DFT results

## GaAl3BP5 in R3m, #160, (0001) biaxial strain, ε = -1%
r2SCAN results
remark: doubtful
total (electronic + ionic) dielectric constant: 10.1